Task: estimate the r²SCAN on HSE06 geometries result for a defect pair of the H interstitial and a Ga vacancy (Hᵢ–V_{Ga}) in GaN (charge 0, spin 1, about Cs symmetry, nucleus: Ga with 4 N at 1.93 to 1.94 Å, 1.94 Å from the atom with the most spin, mean of 2 alike) (remark: the isotropic part lacks core polarization; in a test radical the isotropic part was over 25% off the all-electron value).
Answer: isotropic ⁶⁹Ga hyperfine coupling a -49.5 MHz and axial ⁶⁹Ga hyperfine coupling b (A∥ = a + 2b) 1.72 MHz